cubic Nb3As (Pm-3n) was studied in DFT-HSE06 (remark: doubtful), where its density of states within about 0.2 eV of the Fermi level equals 0.305 states/eV per atom.
Within DFT-PBEsol, orthorhombic SrAg2GaAl (Imm2) is found to have a density of states within about 0.2 eV of the Fermi level of 0.500 states/eV per atom, a shear modulus (Hill average) of 17.95 GPa, a Young's modulus (Hill average) of 49.28 GPa, a Drude plasma energy (mean over directions) of 5.299 eV, a resistivity times mean free path, ρλ (mean over directions) of 13.64 10⁻¹⁶ Ω m² and a Poisson's ratio (Hill average) of 0.373.
Pt (R-3m) was studied in LDA (VWN), where its density of states within about 0.2 eV of the Fermi level equals 1.851 states/eV per atom and its mean Fermi velocity equals 3.526 10⁵ m/s.
tetragonal CaPtSiGe2 (I4mm) (+1.2% biaxial strain in the (110) plane) was studied in DFT-PBEsol, where its density of states within about 0.2 eV of the Fermi level equals 0.321 states/eV per atom, its energy relative to the unstrained cell equals 2.119 meV/atom and its mean in-plane stress, positive in tension equals 1.550 GPa.
cubic V6GaSb (Pm-3) was studied in HSEsol+SOC, where its density of states within about 0.2 eV of the Fermi level equals 0.974 states/eV per atom.
monoclinic Mg2Pt (C2/c) was studied in HISS, where its density of states within about 0.2 eV of the Fermi level equals 0.235 states/eV per atom.
Within N12, monoclinic RhTeS2 (C2/m) (+1.6% biaxial strain in the (001) plane) is found to have a density of states within about 0.2 eV of the Fermi level of 0.323 states/eV per atom, a mean Fermi velocity of 5.653 10⁵ m/s, an energy relative to the unstrained cell of 5.006 meV/atom and a mean in-plane stress, positive in tension of 2.571 GPa.
Within DFT-PBEsol, tetragonal Cu4As (I4/m) (+2.4% uniaxial strain along [110]) is found to have a density of states within about 0.2 eV of the Fermi level of 0.303 states/eV per atom, an energy relative to the unstrained cell of 2.122 meV/atom and a uniaxial stress, positive in tension of 2.179 GPa.
Nb2C (P-3m1) was studied in AM05, where its density of states within about 0.2 eV of the Fermi level equals 0.496 states/eV per atom and its mean Fermi velocity equals 2.922 10⁵ m/s.
Within DFT-PBEsol, hexagonal TiRu3 (P6_3/mmc) is found to have a density of states within about 0.2 eV of the Fermi level of 1.155 states/eV per atom.
hexagonal CrGa2 (P6/mmm) was studied in r²SCAN+SOC, where its density of states within about 0.2 eV of the Fermi level equals 0.453 states/eV per atom, its largest spin moment on one atom equals 3.513 μB and its largest orbital moment on one atom, in size equals 0.011 μB.
Within DFT (LDA), cubic ZrWV2 (Fm-3m) is found to have a density of states within about 0.2 eV of the Fermi level of 1.608 states/eV per atom and a mean Fermi velocity of 3.987 10⁵ m/s.
trigonal Ir2Mg3 (P-3m1) was studied in vdW-DF-C09, where its density of states within about 0.2 eV of the Fermi level equals 0.873 states/eV per atom.
Within DFT-PBEsol, hexagonal Au3Cu2In (P-6m2) (on the lattice of Au3Ag2In) (remark: doubtful) is found to have a density of states within about 0.2 eV of the Fermi level of 0.305 states/eV per atom.
trigonal SrLuZn2Si2 (P-3m1) (on the lattice of SrLaZn2Si2) was studied in DFT-PBEsol, where its density of states within about 0.2 eV of the Fermi level equals 0.485 states/eV per atom, its Drude plasma energy (mean over directions) equals 3.320 eV, its Drude plasma energy (in the basal plane) equals 3.923 eV, its Drude plasma energy (along c) equals 1.510 eV, its resistivity times mean free path, ρλ (mean over directions) equals 21.41 10⁻¹⁶ Ω m² and its resistivity times mean free path, ρλ (in the basal plane) equals 16.06 10⁻¹⁶ Ω m².
Within DFT-PBEsol, orthorhombic AuPd2 (Immm) is found to have a density of states within about 0.2 eV of the Fermi level of 1.482 states/eV per atom, a mean Fermi velocity of 2.776 10⁵ m/s, a shear modulus (Hill average) of 44.64 GPa, a Young's modulus (Hill average) of 124.4 GPa, a Poisson's ratio (Hill average) of 0.393 and a longitudinal speed of sound in a polycrystal of 4.141 km/s.
Within DFT-PBEsol, cubic ZrRuFePb (F-43m) (on the lattice of ZrRuFeSn) is found to have a density of states within about 0.2 eV of the Fermi level of 0.237 states/eV per atom, a mean Fermi velocity of 2.272 10⁵ m/s and a largest spin moment on one atom of 0.000 μB.
Within DFT-r2SCAN, Ca2Cu2AsSb (P-6m2) (-1.2% biaxial strain in the (10-10) plane) is found to have a density of states within about 0.2 eV of the Fermi level of 0.132 states/eV per atom, an energy relative to the unstrained cell of 2.505 meV/atom and a mean in-plane stress, positive in tension of -1.578 GPa.
Within DFT-r2SCAN, VRh3 (Pm-3m) (+1.5% uniaxial strain along [111], other dimensions held) is found to have a density of states within about 0.2 eV of the Fermi level of 0.566 states/eV per atom, a mean Fermi velocity of 5.026 10⁵ m/s, an energy relative to the unstrained cell of 5.104 meV/atom and a uniaxial stress, positive in tension of 7.918 GPa.
Within HSEsol, orthorhombic ordered BaSn0.5Ge0.5 (Amm2) (+2.25% biaxial strain in the (001) plane, other dimensions held) is found to have a density of states within about 0.2 eV of the Fermi level of 0.261 states/eV per atom, a mean Fermi velocity of 3.112 10⁵ m/s, an energy relative to the unstrained cell of 8.648 meV/atom and a mean in-plane stress, positive in tension of 1.639 GPa.
La3Ge (Pm-3m) (on the lattice of La3Sn) was studied in DFT (LDA), where its density of states within about 0.2 eV of the Fermi level equals 1.175 states/eV per atom.
PdIn2 (P4/mmm) was studied in DFT-r2SCAN, where its density of states within about 0.2 eV of the Fermi level equals 0.361 states/eV per atom, its mean Fermi velocity equals 10.32 10⁵ m/s, its Drude plasma energy (mean over directions) equals 7.013 eV, its Drude plasma energy (in the basal plane) equals 6.761 eV, its Drude plasma energy (along c) equals 7.491 eV and its resistivity times mean free path, ρλ (mean over directions) equals 10.82 10⁻¹⁶ Ω m².
Within PBEsol+D3(BJ), rhombohedral In3Ga2P3Bi2 (R3m) is found to have a density of states within about 0.2 eV of the Fermi level of 0.212 states/eV per atom.
hexagonal Zr2NbC (P-6m2) was studied in DFT (LDA), where its density of states within about 0.2 eV of the Fermi level equals 1.040 states/eV per atom.
trigonal Fe2Co3Ge (P-3m1) (-2% uniaxial strain along [0001]) was studied in rev-vdW-DF2, where its density of states within about 0.2 eV of the Fermi level equals 0.934 states/eV per atom, its spin polarisation near the Fermi level equals -61.84 % and its largest spin moment on one atom equals 2.747 μB.
tetragonal HfNi2Cu (I4/mmm) was studied in r²SCAN-L, where its density of states within about 0.2 eV of the Fermi level equals 0.401 states/eV per atom and its mean Fermi velocity equals 4.610 10⁵ m/s.
Within mTASK, tetragonal MnCuZn6 (P4/mmm) (-2% biaxial strain in the (001) plane) is found to have a density of states within about 0.2 eV of the Fermi level of 0.253 states/eV per atom, a spin polarisation near the Fermi level of -28.10 % and a largest spin moment on one atom of 4.051 μB.
monoclinic La4AsPCl4 (C2/m) was studied in r²SCAN+D3(BJ), where its density of states within about 0.2 eV of the Fermi level equals 0.343 states/eV per atom.
PdPtF6 (R-3) (+1% uniaxial strain along [0001]) was studied in r²SCAN+SOC, where its density of states within about 0.2 eV of the Fermi level equals 1.091 states/eV per atom.
hexagonal Ir3Pd3Ge2Si (P-6) was studied in DFT-PBEsol, where its density of states within about 0.2 eV of the Fermi level equals 0.663 states/eV per atom, its shear modulus (Hill average) equals 51.70 GPa, its Young's modulus (Hill average) equals 143.8 GPa, its elastic constant C11 equals 297.2 GPa, its elastic constant C12 equals 227.3 GPa and its elastic constant C13 equals 175.0 GPa.
trigonal GaAl2BSb4 (P3m1) was studied in r²SCAN-L, where its density of states within about 0.2 eV of the Fermi level equals 0.035 states/eV per atom.
tetragonal MgYPd2 (P4/mmm) was studied in DFT (LDA), where its density of states within about 0.2 eV of the Fermi level equals 0.391 states/eV per atom and its mean Fermi velocity equals 6.740 10⁵ m/s.